orthorhombic Mn2Fe2Co in #69 by PET-OMat-S (machine-learned potential) → lowest optical phonon at the zone centre (negative if imaginary) 83.36 cm⁻¹
rhombohedral Hf3Cu2Al7 in #166 by PBEsol → lowest optical phonon at the zone centre (negative if imaginary) 79.63 cm⁻¹
tetragonal LaZr8 in #139 by PBEsol → lowest optical phonon at the zone centre (negative if imaginary) 50.50 cm⁻¹
orthorhombic NiAgIn2 in #44 by PET-OMat-S (machine-learned potential) → lowest optical phonon at the zone centre (negative if imaginary) 62.78 cm⁻¹
trigonal ordered Ga0.5Al0.5Se0.5S0.5 in #164 by rVV10 → lowest optical phonon at the zone centre (negative if imaginary) 20.79 cm⁻¹
orthorhombic ferric arsenate in #31 by PBEsol (remark: not the ground state) → lowest optical phonon at the zone centre (negative if imaginary) 104.5 cm⁻¹
rhombohedral SrAg2Zn in #160 by SevenNet-l3i5 (machine-learned potential) → lowest optical phonon at the zone centre (negative if imaginary) 56.66 cm⁻¹
tetragonal Sc2CuGa2 in #127 by PBEsol → lowest optical phonon at the zone centre (negative if imaginary) 62.08 cm⁻¹
hexagonal Co5Cu in #187 by PBEsol → lowest optical phonon at the zone centre (negative if imaginary) 74.36 cm⁻¹
rhombohedral Au3AgSn3 in #148 by PBEsol → lowest optical phonon at the zone centre (negative if imaginary) 30.45 cm⁻¹
monoclinic Ti8C2N3 in #12 by PBEsol → lowest optical phonon at the zone centre (negative if imaginary) 226.4 cm⁻¹
monoclinic Nb2NiGe2 in #12 by PET-OMat-S (machine-learned potential) → lowest optical phonon at the zone centre (negative if imaginary) 98.74 cm⁻¹